Computed values

r²SCAN run on SrMn₂Pt₃ (#191) finished: bulk modulus B = 121 GPa
r²SCAN run on BaGaSi (#194) finished: bulk modulus B = 54 GPa
r²SCAN run on Hf3Ti7Ga3Sb3 (P-62m) finished: bulk modulus B = 125 GPa
r²SCAN run on Sc₃Rh₂In (#123) finished: bulk modulus B = 106 GPa
r2SCAN+rVV10 run on TlPuH₂Br₈ (#2) finished: bulk modulus B = 11 GPa
r2SCAN+rVV10 run on In₂(BF₄)F (#8) finished: bulk modulus B = 29 GPa
r²SCAN run on Ti3Rh4Au (R-3m) finished: bulk modulus B = 209 GPa
r²SCAN run on Y₃Mg₃AgGa₂ (#189) finished: bulk modulus B = 65 GPa
r2SCAN+rVV10 run on Ni2InTe3 (P-3m1) finished: bulk modulus B = 53 GPa
r²SCAN run on SrRuN₃ (#10) finished: bulk modulus B = 82 GPa
r²SCAN run on Sc₃Ir₅B₂ (#127) finished: bulk modulus B = 225 GPa
r²SCAN run on ScMg₂Zr₂ (#139) finished: bulk modulus B = 64 GPa
r²SCAN run on BaMgRh2 (R-3m) finished: bulk modulus B = 64 GPa
r²SCAN run on U₄RhGa₁₂ (#229) finished: bulk modulus B = 99 GPa
r²SCAN run on La₂IrZn (#38) finished: bulk modulus B = 53 GPa
r2SCAN+rVV10 run on Ag2HgGeSe2S2 (Fmm2) finished: bulk modulus B = 58 GPa
r2SCAN+rVV10 run on Tl₂ZnSnTe₄ (#121) finished: bulk modulus B = 28 GPa
r2SCAN+rVV10 run on C₆H₂O₂N₂Cl₂ (#2) finished: bulk modulus B = 14 GPa
r²SCAN run on Sr₄ZrN₄ (#2) finished: bulk modulus B = 73 GPa
r²SCAN run on SrZn₂GeSi (#107) finished: bulk modulus B = 67 GPa
r²SCAN run on Th₆Cd₂₃ (#225) finished: bulk modulus B = 72 GPa
r²SCAN run on PaPt₅ (#216) finished: bulk modulus B = 239 GPa
r²SCAN run on Sr₄CuGa₃ (#25) finished: bulk modulus B = 31 GPa
r²SCAN run on Ba₂CuO₂F (#166) finished: bulk modulus B = 49 GPa